formula  system  functional  remark  initial-state Ga 1s binding-energy shift (relative to its element's mean in the defect-free film) [eV]  initial-state Ga 1s binding-energy shift (relative to the same atom without the defect) [eV]
amorphous InGaZnO4 of low density (4.75 g/cm³)  Ga atom (bonded to 4 O; 3.27 Å from the defect) at an O vacancy (charge +2; the missing O was bonded to 1 In, 1 Ga and 1 Zn; nearest metals Zn at 1.7 Å, In at 2.3 Å, Ga at 2.3 Å, Ga at 3.3 Å and Zn at 3.5 Å)  r²SCAN  not checked against measurements; a learned potential made the glass; without the cell's charged background, about 0.2 eV higher per unit of positive charge; with the core hole its sign may differ  0.53  0.07